Relaxed structures from a DFT study of a Mo vacancy near the interface of amorphous SiO2 on monolayer MoS2

They can include metastable forms and reference structures, such as a clean host or a free molecule. Learned potentials proposed many of the starting structures, and made any amorphous part.

A periodic cell (H8Mo15O86S32Si41, charge +2), relaxed in HSE06+D3(BJ):
182
Lattice="12.6898 0 0 0 10.9897 0 0 0 22.2049" pbc="T T T"
S 10.359 0.008 1.522
S 11.979 2.728 1.474
S 8.77 2.756 1.549
S 0.728 5.539 1.485
S 10.289 5.53 1.508
S 11.939 8.246 1.51
S 8.784 8.278 1.537
S 0.889 10.943 1.507
S 7.211 0.033 1.595
S 7.186 5.504 1.607
S 2.487 8.214 1.599
S 5.691 8.291 1.591
S 4.082 10.96 1.579
S 5.622 2.781 1.655
S 4.1 5.595 1.671
S 2.509 3.034 2.088
Mo 11.938 4.658 2.948
Mo 11.959 10.079 3.047
Mo 0.767 1.713 3.063
Mo 10.384 1.858 3.054
Mo 8.816 4.568 3.101
Mo 0.798 7.353 3.099
Mo 4.138 7.353 3.112
Mo 7.26 7.353 3.117
Mo 10.36 7.352 3.064
Mo 2.466 10.091 3.109
Mo 8.805 10.082 3.094
Mo 4.159 1.706 3.164
Mo 7.239 1.859 3.15
Mo 5.658 10.083 3.155
Mo 5.688 4.652 3.258
S 2.42 3.027 4.16
S 11.993 2.792 4.544
S 0.823 5.598 4.549
S 10.392 0.021 4.589
S 10.434 5.516 4.593
S 2.451 8.22 4.623
S 8.832 8.267 4.646
S 11.917 8.289 4.606
S 0.837 10.959 4.634
S 7.262 0.008 4.674
S 5.648 2.726 4.736
S 8.857 2.757 4.658
S 4.217 5.535 4.729
S 7.344 5.538 4.689
S 5.694 8.248 4.688
S 4.046 10.94 4.708
O 11.155 1.486 7.026
O 4.51 9.485 7.349
H 10.729 0.722 7.423
H 4.257 8.575 7.509
O 9.551 9.045 7.626
O 10.987 4.052 7.652
H 10.133 8.271 7.693
O 0.639 2.792 7.879
O 11.134 6.727 7.87
O 7.096 9.823 7.936
Si 11.699 2.648 8.022
H 12.042 7.025 7.951
Si 5.574 10.088 8.431
O 5.236 0.667 8.584
Si 10.841 5.319 8.669
Si 8.326 9.064 8.688
O 3.079 2.157 8.817
O 7.926 7.568 9.143
Si 1.53 2.35 9.185
O 9.318 5.362 9.177
O 5.493 3.106 9.44
Si 4.535 1.82 9.473
O 6.618 5.365 9.494
O 11.372 2.256 9.565
O 0.882 0.926 9.68
O 11.994 5.143 9.774
Si 8.013 6.11 9.807
O 5.458 9.32 9.83
O 8.701 9.881 10.016
Si 5.534 4.474 10.299
O 4.054 5.101 10.261
O 11.145 10.769 10.348
Si 12.113 1.07 10.406
O 1.285 3.456 10.352
O 1.657 6.041 10.42
Si 0.583 4.87 10.722
O 3.711 7.61 10.664
O 4.373 1.469 11.034
Si 3.141 6.169 11.043
Si 9.647 10.716 10.99
O 9.073 1.245 11.1
Si 4.505 8.928 11.061
O 3.412 10.086 11.307
O 8.129 6.049 11.414
O 12.423 1.453 11.943
O 5.859 4.335 11.882
O 10.563 5.948 12.003
Si 3.709 0.471 12.112
O 9.14 3.647 12.191
O 0.19 4.994 12.295
O 6.974 2.134 12.442
Si 8.593 2.133 12.371
Si 9.15 5.264 12.383
O 5.46 8.751 12.352
O 0.714 10.061 12.495
O 9.665 10.066 12.475
O 2.335 1.127 12.626
O 3.108 5.954 12.649
O 12.5 7.605 12.754
Si 0.808 0.654 12.854
Si 11.88 6.125 12.917
Si 6.061 3.294 13.097
O 4.75 0.084 13.29
Si 0.672 8.766 13.458
Si 5.764 9.829 13.533
O 7.282 10.333 13.526
O 9.081 1.303 13.691
O 4.659 2.796 13.742
O 2.182 8.203 13.683
Si 8.843 10.677 13.748
O 8.88 5.579 13.93
Si 2.757 6.727 14.029
O 0.406 0.881 14.389
O 6.883 3.906 14.359
O 11.411 5.981 14.46
O 1.593 5.991 14.906
O 4.123 6.831 14.899
O 5.492 9.113 14.939
O 0.054 9.289 14.874
Si 9.912 6.027 15.084
O 9.373 10.049 15.12
Si 4.085 2.859 15.262
O 2.856 3.868 15.308
Si 0.268 10.75 15.547
O 9.334 7.456 15.553
O 3.588 1.414 15.765
Si 4.799 7.963 15.824
Si 6.794 3.667 15.958
Si 1.798 4.835 16.023
Si 9.243 8.903 16.242
O 5.228 3.413 16.276
O 9.94 4.998 16.327
O 7.636 2.349 16.414
O 1.632 10.737 16.403
O 11.765 0.231 16.487
O 0.522 3.933 16.498
O 3.647 8.667 16.716
O 7.392 4.901 16.831
O 5.925 7.401 16.864
Si 2.673 0.84 16.96
O 7.85 9.15 17.058
O 10.505 8.939 17.24
O 2.381 5.507 17.389
Si 8.871 4.891 17.531
O 9.621 1.092 17.628
O 1.892 2.032 17.717
Si 8.383 2.088 17.837
Si 11.183 0.826 17.856
Si 0.624 3.037 17.868
Si 6.667 8.415 17.908
O 3.609 0.053 18.014
Si 3.841 9.446 18.117
O 11.99 2.185 18.225
O 8.983 3.509 18.359
O 9.182 6.106 18.528
O 5.432 9.309 18.52
H 6.724 0.863 18.721
O 12.667 8.481 18.733
Si 11.156 9.078 18.7
O 7.355 1.543 18.961
Si 2.084 5.262 18.973
O 11.309 10.675 19.025
O 0.975 4.066 19.075
O 2.706 8.851 19.112
O 7.422 7.824 19.214
H 4.08 4.336 19.277
Si 8.886 7.245 19.624
Si 1.316 8.173 19.611
O 1.505 6.579 19.698
O 10.112 8.314 19.702
O 3.455 4.884 19.753
O 8.778 6.621 21.123
O 1.034 8.724 21.126
H 8.079 5.973 21.222
H 0.788 9.65 21.157

A periodic cell (H8Mo15O86S32Si41, charge +1, net moment 1 μB), relaxed in HSE06+D3(BJ):
182
Lattice="12.6898 0 0 0 10.9897 0 0 0 22.2049" pbc="T T T"
S 0.755 0.037 1.588
S 3.909 0.028 1.558
S 7.106 0.109 1.565
S 10.279 0.116 1.585
S 2.321 2.777 1.629
S 5.497 2.832 1.554
S 8.706 2.845 1.575
S 11.896 2.871 1.628
S 4.042 5.598 1.57
S 7.162 5.604 1.571
S 10.279 5.606 1.613
S 5.528 8.334 1.577
S 8.702 8.366 1.564
S 11.832 8.352 1.619
S 0.737 5.625 1.689
S 2.348 8.259 1.678
Mo 0.762 1.847 3.132
Mo 3.932 1.847 3.093
Mo 7.103 1.942 3.101
Mo 10.276 1.941 3.134
Mo 5.533 4.723 3.056
Mo 8.692 4.665 3.125
Mo 7.133 7.442 3.099
Mo 10.239 7.447 3.14
Mo 2.343 10.14 3.15
Mo 5.525 10.177 3.104
Mo 8.681 10.181 3.11
Mo 11.841 10.181 3.143
Mo 11.839 4.742 3.193
Mo 0.684 7.406 3.179
Mo 4.004 7.395 3.185
S 2.361 2.888 4.503
S 7.1 0.119 4.646
S 5.481 2.86 4.611
S 7.1 5.604 4.641
S 5.589 8.371 4.648
S 0.757 0.06 4.698
S 3.939 0.071 4.665
S 10.24 0.105 4.656
S 8.679 2.839 4.67
S 11.888 2.854 4.661
S 3.978 5.641 4.65
S 10.203 5.617 4.681
S 2.342 8.293 4.695
S 8.665 8.366 4.666
S 11.798 8.373 4.695
S 0.558 5.668 4.808
O 11.18 1.356 7.102
H 11.908 6.649 7.237
H 4.431 8.57 7.328
O 4.564 9.517 7.341
H 10.78 0.583 7.506
O 10.994 3.95 7.66
H 10.212 8.266 7.697
O 9.644 9.052 7.674
O 11.096 6.618 7.75
O 0.658 2.721 7.888
Si 11.721 2.559 8.038
O 7.164 9.803 7.952
Si 5.637 10.069 8.429
O 5.301 0.643 8.622
Si 10.868 5.254 8.626
Si 8.393 9.044 8.7
O 3.115 2.114 8.826
O 7.992 7.543 9.137
Si 1.565 2.309 9.184
O 9.369 5.326 9.201
O 5.523 3.095 9.421
Si 4.576 1.801 9.474
O 6.663 5.349 9.476
O 11.415 2.219 9.603
O 0.932 0.89 9.718
O 12.029 5.116 9.733
Si 8.061 6.085 9.798
O 5.513 9.277 9.819
O 8.743 9.843 10.05
O 4.096 5.103 10.232
O 1.327 3.437 10.336
Si 5.57 4.464 10.271
Si 12.16 1.036 10.434
O 1.691 6.022 10.408
O 11.198 10.73 10.383
Si 0.612 4.85 10.685
O 3.731 7.606 10.675
O 4.421 1.479 11.047
Si 3.173 6.154 11.024
Si 4.55 8.913 11.047
Si 9.695 10.683 11.011
O 9.126 1.215 11.112
O 3.472 10.088 11.288
O 8.153 6.022 11.41
O 5.888 4.316 11.855
O 12.466 1.43 11.97
O 10.592 5.939 11.987
Si 3.761 0.464 12.11
O 9.188 3.626 12.19
O 0.214 4.97 12.262
O 5.498 8.733 12.346
O 7.02 2.119 12.424
Si 8.639 2.113 12.37
Si 9.186 5.246 12.371
O 0.769 10.038 12.494
O 9.707 10.044 12.502
O 2.384 1.107 12.638
O 3.153 5.921 12.631
O 12.541 7.582 12.735
Si 0.86 0.629 12.865
Si 11.915 6.103 12.892
Si 6.097 3.277 13.067
O 4.792 0.062 13.291
Si 0.717 8.735 13.444
Si 5.798 9.802 13.533
O 7.317 10.308 13.54
O 9.109 1.288 13.7
O 4.706 2.755 13.711
O 2.226 8.171 13.668
Si 8.875 10.661 13.764
O 8.918 5.56 13.919
Si 2.798 6.692 14.008
O 6.907 3.907 14.328
O 0.455 0.845 14.4
O 11.45 5.958 14.438
O 1.628 5.951 14.872
O 4.156 6.798 14.891
O 5.514 9.083 14.936
O 0.097 9.247 14.863
Si 9.953 6.013 15.068
O 9.402 10.042 15.14
Si 4.117 2.825 15.223
O 2.853 3.791 15.218
O 9.378 7.445 15.528
Si 0.324 10.701 15.546
O 3.657 1.376 15.752
Si 4.826 7.93 15.823
Si 6.808 3.671 15.927
Si 1.832 4.773 15.967
O 5.236 3.433 16.234
Si 9.278 8.879 16.247
O 9.975 4.989 16.315
O 7.633 2.342 16.38
O 1.704 10.679 16.372
O 11.832 0.173 16.5
O 0.545 3.895 16.455
O 3.677 8.627 16.723
O 7.422 4.896 16.8
Si 2.725 0.799 16.935
O 5.955 7.368 16.858
O 7.88 9.111 17.059
O 10.535 8.906 17.246
O 2.466 5.411 17.321
O 9.657 1.099 17.523
Si 8.897 4.879 17.514
O 1.917 1.989 17.66
Si 11.202 0.808 17.831
Si 8.408 2.068 17.786
Si 0.656 3 17.827
Si 6.697 8.376 17.909
O 3.657 0.026 17.999
Si 3.874 9.416 18.121
O 12.015 2.166 18.188
O 8.996 3.487 18.323
O 9.207 6.086 18.516
O 5.467 9.278 18.514
H 6.798 0.785 18.692
O 12.682 8.511 18.746
Si 11.165 9.079 18.718
O 7.406 1.491 18.915
Si 2.137 5.223 18.907
O 1.031 4.026 19.024
O 11.262 10.681 19.018
O 2.745 8.837 19.123
O 7.441 7.78 19.215
H 4.097 4.258 19.331
O 1.528 6.559 19.548
Si 8.91 7.212 19.631
Si 1.336 8.157 19.589
O 3.494 4.889 19.725
O 10.124 8.293 19.699
O 8.82 6.594 21.124
O 1.009 8.675 21.088
H 8.074 6.018 21.297
H 1.711 8.569 21.733

A periodic cell (H8Mo15O86S32Si41, charge +1, net moment 3 μB), relaxed in HSE06+D3(BJ):
182
Lattice="12.6898 0 0 0 10.9897 0 0 0 22.2049" pbc="T T T"
S 0.887 0.011 1.574
S 4.041 0.016 1.58
S 7.21 0.047 1.576
S 10.386 0.058 1.561
S 5.633 2.785 1.586
S 8.81 2.788 1.57
S 12.01 2.813 1.58
S 7.214 5.532 1.579
S 0.799 5.594 1.603
S 10.35 5.565 1.558
S 2.468 8.24 1.629
S 5.649 8.289 1.575
S 8.793 8.308 1.56
S 11.928 8.312 1.567
S 2.462 2.805 1.664
S 4.031 5.525 1.667
Mo 0.908 1.823 3.115
Mo 4.073 1.837 3.126
Mo 7.226 1.876 3.119
Mo 10.4 1.883 3.105
Mo 5.659 4.607 3.135
Mo 8.805 4.619 3.11
Mo 11.923 4.682 3.103
Mo 4.111 7.347 3.137
Mo 0.789 7.389 3.12
Mo 7.229 7.377 3.105
Mo 10.357 7.388 3.107
Mo 2.462 10.098 3.134
Mo 5.634 10.113 3.124
Mo 8.8 10.124 3.104
Mo 11.96 10.13 3.111
S 10.373 0.053 4.633
S 2.461 2.787 4.598
S 12.006 2.824 4.614
S 4.048 5.523 4.62
S 0.793 5.58 4.62
S 8.789 8.301 4.649
S 0.871 0.019 4.67
S 4.046 0.024 4.672
S 7.226 0.045 4.656
S 5.641 2.776 4.67
S 8.822 2.788 4.654
S 7.239 5.547 4.661
S 10.351 5.564 4.652
S 2.449 8.239 4.654
S 5.676 8.285 4.661
S 11.919 8.316 4.662
O 11.129 1.425 7.084
H 4.452 8.525 7.336
O 4.523 9.479 7.366
H 10.714 0.656 7.478
O 10.969 4.011 7.664
H 12.021 6.915 7.703
H 10.153 8.274 7.695
O 9.591 9.064 7.673
O 11.097 6.691 7.829
O 0.619 2.764 7.893
Si 11.681 2.609 8.034
O 7.119 9.822 7.957
Si 5.59 10.077 8.434
O 5.234 0.65 8.593
Si 10.837 5.295 8.651
Si 8.345 9.059 8.703
O 3.072 2.143 8.824
O 7.938 7.558 9.138
Si 1.524 2.337 9.184
O 9.324 5.348 9.189
O 5.489 3.094 9.425
Si 4.531 1.808 9.464
O 6.62 5.357 9.476
O 11.37 2.25 9.596
O 0.885 0.916 9.707
O 11.997 5.142 9.756
Si 8.015 6.099 9.796
O 5.489 9.322 9.847
O 8.704 9.852 10.054
O 4.053 5.098 10.236
O 1.29 3.454 10.348
Si 5.531 4.466 10.271
Si 12.114 1.063 10.424
O 1.657 6.04 10.416
O 11.155 10.755 10.372
Si 0.582 4.867 10.704
O 3.722 7.605 10.655
O 4.377 1.467 11.033
Si 3.146 6.165 11.024
Si 9.656 10.698 11.009
O 9.083 1.229 11.111
Si 4.516 8.921 11.055
O 3.42 10.078 11.302
O 8.116 6.035 11.407
O 5.852 4.325 11.855
O 12.423 1.449 11.962
O 10.554 5.943 11.991
Si 3.716 0.464 12.105
O 9.143 3.638 12.192
O 0.183 4.989 12.279
O 6.977 2.127 12.425
Si 8.596 2.124 12.371
Si 9.144 5.257 12.372
O 5.453 8.733 12.361
O 0.717 10.053 12.489
O 9.675 10.061 12.5
O 2.341 1.114 12.63
O 3.124 5.946 12.632
O 12.494 7.598 12.738
Si 0.814 0.644 12.857
Si 11.874 6.117 12.901
Si 6.056 3.286 13.067
O 4.753 0.073 13.286
Si 0.671 8.753 13.443
Si 5.76 9.815 13.535
O 7.28 10.317 13.53
O 9.068 1.299 13.701
O 4.661 2.767 13.706
O 2.181 8.19 13.663
Si 8.837 10.672 13.762
O 8.873 5.576 13.919
Si 2.76 6.716 14.009
O 6.864 3.914 14.329
O 0.413 0.862 14.394
O 11.405 5.974 14.445
O 1.591 5.973 14.871
O 4.118 6.826 14.892
O 5.483 9.107 14.946
O 0.053 9.266 14.862
Si 9.906 6.025 15.071
O 9.359 10.052 15.139
Si 4.069 2.839 15.216
O 2.808 3.809 15.209
O 9.332 7.457 15.533
Si 0.276 10.722 15.543
O 3.604 1.391 15.743
Si 4.789 7.953 15.828
Si 6.76 3.681 15.929
Si 1.792 4.791 15.964
O 5.188 3.442 16.23
O 9.924 4.997 16.314
Si 9.24 8.892 16.25
O 7.585 2.354 16.386
O 0.503 3.916 16.449
O 1.652 10.7 16.377
O 11.78 0.197 16.489
O 3.638 8.651 16.724
O 7.371 4.909 16.799
Si 2.678 0.819 16.933
O 5.915 7.389 16.864
O 7.846 9.127 17.067
O 10.502 8.919 17.242
O 2.429 5.424 17.319
O 9.61 1.117 17.528
Si 8.846 4.894 17.513
O 1.874 2.013 17.657
Si 11.157 0.827 17.826
Si 8.36 2.083 17.793
Si 0.611 3.022 17.822
Si 6.658 8.396 17.915
O 3.615 0.05 17.995
Si 3.836 9.442 18.121
O 11.971 2.185 18.181
O 8.945 3.504 18.328
O 9.156 6.108 18.507
O 5.429 9.305 18.515
H 6.757 0.795 18.704
Si 11.125 9.095 18.717
O 12.642 8.527 18.758
O 7.36 1.505 18.923
Si 2.096 5.239 18.905
O 0.983 4.048 19.019
O 11.223 10.698 19.011
O 2.708 8.861 19.123
O 7.397 7.8 19.224
H 4.031 4.236 19.363
O 1.494 6.579 19.542
Si 8.867 7.228 19.631
Si 1.302 8.177 19.591
O 3.448 4.901 19.729
O 10.08 8.311 19.695
O 8.792 6.6 21.119
O 0.992 8.69 21.095
H 8.057 6.013 21.301
H 1.73 8.648 21.707

A periodic cell (H8Mo15O86S32Si41), relaxed in HSE06+D3(BJ):
182
Lattice="12.6898 0 0 0 10.9897 0 0 0 22.2049" pbc="T T T"
S 2.204 2.715 1.413
S 0.584 0.023 1.5
S 3.831 0.022 1.49
S 5.397 2.843 1.546
S 6.986 0.114 1.571
S 10.13 0.109 1.579
S 8.565 2.836 1.592
S 11.724 2.856 1.567
S 0.527 5.648 1.625
S 3.932 5.64 1.554
S 7.028 5.597 1.573
S 10.116 5.603 1.598
S 2.213 8.229 1.64
S 5.442 8.348 1.565
S 11.673 8.349 1.593
S 8.568 8.366 1.573
Mo 0.646 1.819 3.017
Mo 3.779 1.827 3.003
Mo 6.964 1.927 3.116
Mo 10.154 1.925 3.125
Mo 5.422 4.695 3.076
Mo 8.561 4.67 3.13
Mo 11.691 4.706 3.12
Mo 0.521 7.403 3.15
Mo 3.904 7.39 3.125
Mo 7.011 7.436 3.107
Mo 10.109 7.442 3.134
Mo 2.213 10.16 3.067
Mo 5.402 10.179 3.094
Mo 8.551 10.179 3.119
Mo 11.71 10.179 3.112
S 2.206 3.666 3.187
S 0.666 0.101 4.623
S 3.763 0.111 4.603
S 10.129 0.101 4.65
S 5.292 2.848 4.597
S 11.823 2.847 4.596
S 6.984 5.593 4.647
S 3.907 5.664 4.649
S 2.219 8.301 4.618
S 5.448 8.366 4.63
S 6.962 0.111 4.655
S 8.558 2.832 4.666
S 10.109 5.595 4.665
S 0.47 5.681 4.736
S 8.545 8.357 4.672
S 11.671 8.384 4.673
H 4.79 8.904 6.796
H 11.799 6.493 7.013
O 11.291 1.301 7.1
O 4.647 9.715 7.29
H 10.821 0.546 7.459
O 11.046 3.903 7.672
O 11.157 6.568 7.729
H 10.294 8.302 7.697
O 9.741 9.097 7.734
O 0.723 2.696 7.919
Si 11.785 2.515 8.035
O 7.237 9.811 7.996
Si 5.704 10.094 8.444
Si 10.924 5.22 8.616
Si 8.469 9.05 8.728
O 5.413 0.648 8.804
O 3.176 2.085 8.891
O 8.089 7.539 9.14
Si 1.619 2.284 9.217
O 9.432 5.299 9.225
O 5.551 3.142 9.461
O 6.724 5.369 9.498
Si 4.637 1.83 9.559
O 11.461 2.18 9.604
O 0.986 0.866 9.757
O 12.063 5.083 9.754
Si 8.135 6.083 9.801
O 5.505 9.186 9.76
O 8.781 9.832 10.103
Si 5.619 4.513 10.301
O 4.165 5.192 10.266
Si 12.207 1.014 10.449
O 1.372 3.414 10.37
O 1.719 6.001 10.435
O 11.245 10.707 10.427
Si 0.646 4.825 10.701
O 3.66 7.672 10.791
Si 4.572 8.946 11.034
Si 9.742 10.678 11.046
O 9.175 1.214 11.143
Si 3.187 6.18 11.066
O 4.473 1.587 11.15
O 3.559 10.181 11.261
O 8.212 6.032 11.419
O 5.931 4.348 11.889
O 12.504 1.42 11.989
O 10.644 5.958 12.005
Si 3.814 0.515 12.154
O 9.248 3.635 12.207
O 0.249 4.954 12.285
O 5.551 8.783 12.318
O 7.07 2.145 12.441
Si 8.689 2.127 12.389
Si 9.241 5.257 12.38
O 0.836 10.036 12.523
O 9.753 10.054 12.545
O 2.422 1.121 12.688
O 3.165 5.902 12.67
O 12.611 7.577 12.756
Si 0.9 0.631 12.888
Si 11.969 6.104 12.909
Si 6.141 3.297 13.088
O 4.82 0.069 13.343
Si 0.773 8.735 13.473
Si 5.84 9.813 13.537
O 7.353 10.338 13.557
O 9.151 1.307 13.728
O 4.755 2.77 13.747
O 2.279 8.17 13.717
Si 8.912 10.681 13.793
O 8.966 5.568 13.929
Si 2.835 6.683 14.045
O 0.477 0.845 14.42
O 6.953 3.917 14.355
O 11.495 5.973 14.455
O 1.668 5.955 14.924
O 4.203 6.78 14.916
O 5.579 9.05 14.921
O 0.136 9.248 14.885
Si 9.995 6.027 15.079
O 9.425 10.062 15.174
Si 4.167 2.835 15.259
O 2.904 3.803 15.265
O 9.412 7.46 15.533
Si 0.358 10.703 15.568
O 3.701 1.386 15.784
Si 4.877 7.923 15.83
Si 6.861 3.674 15.953
Si 1.877 4.776 16.017
O 5.292 3.432 16.268
O 10.019 5.005 16.327
Si 9.307 8.887 16.267
O 7.691 2.347 16.401
O 1.743 10.689 16.387
O 11.869 0.173 16.523
O 0.591 3.892 16.494
O 3.731 8.644 16.714
O 7.472 4.9 16.824
O 5.996 7.362 16.875
Si 2.767 0.801 16.961
O 7.907 9.113 17.077
O 10.563 8.912 17.262
O 2.505 5.408 17.375
Si 8.949 4.889 17.533
O 9.698 1.092 17.561
O 1.961 1.987 17.695
Si 8.46 2.077 17.813
Si 11.245 0.797 17.863
Si 0.697 2.995 17.866
Si 6.732 8.369 17.932
O 3.695 0.02 18.019
Si 3.909 9.408 18.131
O 12.058 2.156 18.217
O 9.062 3.494 18.334
O 9.254 6.099 18.528
O 5.498 9.268 18.532
O 0.033 8.49 18.712
Si 11.207 9.064 18.731
H 6.871 0.785 18.753
O 7.449 1.525 18.943
Si 2.169 5.22 18.963
O 11.313 10.665 19.039
O 1.067 4.017 19.065
O 2.771 8.815 19.108
O 7.479 7.779 19.233
H 4.096 4.202 19.455
O 1.554 6.556 19.59
Si 1.359 8.156 19.599
Si 8.946 7.208 19.661
O 10.167 8.283 19.711
O 3.519 4.888 19.788
O 8.853 6.589 21.14
O 0.992 8.724 21.057
H 8.041 6.161 21.416
H 1.579 8.523 21.794

A periodic cell (H8Mo15O86S32Si41), relaxed in HSE06+D3(BJ):
182
Lattice="12.6898 0 0 0 10.9897 0 0 0 22.2049" pbc="T T T"
S 6.982 0.124 1.532
S 2.224 2.659 1.456
S 5.371 2.862 1.494
S 8.591 2.864 1.546
S 3.937 5.649 1.504
S 7.057 5.628 1.533
S 8.593 8.385 1.547
S 3.793 10.988 1.531
S 0.635 0.046 1.572
S 10.163 0.132 1.555
S 11.795 2.896 1.612
S 10.175 5.617 1.605
S 5.415 8.349 1.555
S 11.734 8.338 1.613
S 2.213 8.241 1.665
S 0.676 5.576 1.757
Mo 3.754 1.878 2.992
Mo 5.411 4.745 3.005
Mo 0.68 1.878 3.116
Mo 6.969 1.959 3.056
Mo 10.162 1.956 3.104
Mo 8.575 4.684 3.098
Mo 3.88 7.397 3.145
Mo 7.021 7.455 3.072
Mo 10.125 7.46 3.128
Mo 2.221 10.125 3.119
Mo 5.41 10.188 3.078
Mo 8.562 10.206 3.084
Mo 11.717 10.186 3.112
Mo 11.727 4.745 3.179
Mo 0.569 7.406 3.212
S 5.322 2.887 4.532
S 3.811 0.108 4.605
S 10.124 0.128 4.628
S 6.972 0.15 4.614
S 2.204 2.815 4.551
S 8.547 2.851 4.629
S 11.771 2.865 4.637
S 3.854 5.633 4.596
S 6.979 5.611 4.602
S 5.465 8.374 4.609
S 8.546 8.39 4.642
S 0.633 0.057 4.651
S 10.083 5.626 4.666
S 2.237 8.303 4.688
S 11.667 8.402 4.684
S 0.42 5.721 4.858
H 4.791 8.783 6.865
H 11.777 6.481 6.981
O 11.226 1.311 7.114
O 4.633 9.612 7.319
H 10.843 0.516 7.491
O 11.024 3.907 7.673
O 11.141 6.568 7.705
H 10.278 8.269 7.68
O 9.726 9.066 7.712
O 0.695 2.692 7.906
Si 11.758 2.517 8.037
O 7.23 9.804 7.976
Si 5.698 10.079 8.434
Si 10.912 5.23 8.606
O 5.373 0.643 8.716
Si 8.46 9.04 8.712
O 3.162 2.102 8.863
O 8.06 7.536 9.138
Si 1.607 2.295 9.196
O 9.423 5.31 9.221
O 5.559 3.113 9.447
Si 4.622 1.812 9.516
O 6.71 5.357 9.49
O 11.455 2.192 9.612
O 0.982 0.877 9.75
O 12.06 5.107 9.736
Si 8.117 6.08 9.798
O 5.547 9.245 9.804
O 8.79 9.828 10.078
O 1.364 3.429 10.345
Si 5.612 4.484 10.288
O 4.144 5.133 10.257
Si 12.205 1.023 10.448
O 1.723 6.016 10.423
O 11.247 10.712 10.416
Si 0.644 4.841 10.681
O 3.731 7.629 10.729
Si 3.199 6.163 11.044
Si 4.588 8.926 11.041
Si 9.741 10.673 11.03
O 9.171 1.207 11.128
O 4.463 1.528 11.1
O 3.533 10.124 11.282
O 8.198 6.025 11.414
O 5.931 4.329 11.875
O 12.504 1.423 11.988
O 10.633 5.948 11.995
Si 3.807 0.483 12.132
O 9.236 3.626 12.197
O 0.248 4.962 12.265
O 5.543 8.751 12.341
O 7.064 2.126 12.43
Si 8.683 2.115 12.377
Si 9.23 5.248 12.372
O 0.82 10.034 12.513
O 9.749 10.045 12.527
O 2.424 1.108 12.669
O 3.175 5.912 12.652
O 12.593 7.577 12.748
Si 0.9 0.627 12.88
Si 11.959 6.1 12.895
Si 6.139 3.28 13.076
O 4.827 0.063 13.319
Si 0.762 8.732 13.462
Si 5.838 9.804 13.539
O 7.354 10.32 13.552
O 9.148 1.295 13.714
O 4.748 2.758 13.728
O 2.269 8.168 13.698
Si 8.912 10.668 13.779
O 8.959 5.559 13.922
Si 2.836 6.685 14.03
O 6.952 3.899 14.342
O 0.488 0.841 14.415
O 11.491 5.958 14.442
O 1.671 5.95 14.906
O 4.2 6.788 14.904
O 5.566 9.067 14.935
O 0.133 9.244 14.877
Si 9.993 6.015 15.07
Si 4.16 2.824 15.24
O 2.903 3.797 15.245
O 9.432 10.05 15.158
O 9.417 7.449 15.525
Si 0.359 10.698 15.561
O 3.69 1.376 15.762
Si 4.872 7.924 15.831
Si 6.856 3.661 15.941
Si 1.879 4.772 16.001
O 5.287 3.416 16.25
O 10.015 4.991 16.316
Si 9.313 8.878 16.256
O 7.686 2.335 16.394
O 1.739 10.679 16.387
O 11.865 0.172 16.509
O 0.591 3.889 16.476
O 3.724 8.63 16.723
O 7.466 4.89 16.808
Si 2.765 0.796 16.949
O 5.997 7.361 16.868
O 7.914 9.105 17.067
O 10.571 8.906 17.248
O 2.508 5.402 17.357
Si 8.943 4.88 17.52
O 9.696 1.088 17.553
O 1.96 1.984 17.68
Si 8.455 2.069 17.806
Si 0.697 2.993 17.85
Si 11.244 0.796 17.851
Si 6.736 8.368 17.923
O 3.702 0.021 18.004
Si 3.913 9.41 18.13
O 12.056 2.156 18.201
O 9.053 3.488 18.327
O 9.249 6.095 18.51
O 5.505 9.27 18.523
H 6.863 0.779 18.744
O 0.039 8.492 18.707
Si 11.212 9.062 18.719
O 7.447 1.513 18.937
Si 2.173 5.215 18.947
O 1.067 4.016 19.047
O 11.314 10.663 19.026
O 2.778 8.829 19.118
O 7.483 7.778 19.226
H 4.014 4.1 19.555
O 1.569 6.559 19.565
Si 8.95 7.203 19.646
Si 1.366 8.157 19.591
O 10.173 8.277 19.697
O 3.517 4.885 19.78
O 8.865 6.577 21.125
O 0.991 8.705 21.057
H 8.057 6.135 21.39
H 1.602 8.541 21.782
